DFT results

| compound | symmetry | system | functional | remark | result |
|---|---|---|---|---|---|
| the reactant complex of the gas-phase protolysis RhCl(CO)2 + HI → RhI(CO)2 + HCl | - | singlet | PBE0-D3(BJ)//ωB97X-D3(BJ) | not checked against measurements | H_rel (298 K, separated reactants as zero) -77.3 kJ/mol |
| the aqueous reaction H2O2 + Zr(OH)3(OZr(OH)3) → Zr(OH)3(OOH) + Zr(OH)4 | - | undissociated molecules at 1 mol/L in pure water, no explicit solvent | DLPNO-CCSD(T)/CBS//B3LYP-D4 plus ωB97M-V/SMD solvation | checked against only a few measurements | Gibbs free energy of reaction at 25 °C 5.0 kJ/mol |
| trimethylsilylated α-cristobalite SiO2(101) (2.4 OSiMe3/nm², 2.4 OH/nm²) | - | surface O atom (bonded to H and Si, and to In of the adsorbate; 3.4 Å below the adsorbate-free surface's top heavy atom) beside intact adsorbed InMe3, coverage 0.61 × 10¹⁴ cm⁻² | r2SCAN ΔSCF on r2SCAN+rVV10 geometries | its lab check passed, but had no case like this; one of several forms of this termination | O 1s binding energy (referenced to the vacuum level of the adsorbate-free surface, calibrated to one measured line) 538.24 eV; XPS chemical shift of O 1s from the substrate component 0.97 eV; initial-state component of the O 1s binding energy shift with respect to the substrate line 0.84 eV; final-state contribution to the O 1s core-level shift relative to the substrate peak 0.13 eV |
| beta-Si3N4 | P63/m | B on Si's site next to C on Si's site, charge +1, Cs symmetry, local vibrational mode: the 2nd highest of 4 found about its light atoms | HSE06 at r2SCAN's lattice | further local modes may be missing | mode frequency (harmonic) 1246 cm⁻¹ |